Compound	Case	Theory	Remark	ΔE vs. bulk rutile (P42/mnm) [meV per cation]	E_bulk(parent crystal) − E_bulk(rutile, P42/mnm) [meV per cation]
free-standing (101)-oriented anatase TiO2 film (I41/amd, 5 cation layers thick)	bare	PBEsol on r2SCAN+rVV10 geometries	not checked against measurements; these methods wrongly put other TiO2 phases below rutile	80.0	-63.4